Q: What does PBE0-D3(BJ) give for the gas-phase reaction MoCl5(AsH3) → MoCl5 + AsH3?
A: The d_reactant(Mo-As), leaving ligand is 2.710 Å, the Σ(Wiberg-Mayer bond orders) to the leaving ligand is 0.45, the compliance-based force constant of the bond that breaks is 76 N/m, the net Bader charge on the leaving group in the reactant is 0.25 e and the vertical electronic dissociation energy (unrelaxed fragments) is 99 kJ/mol.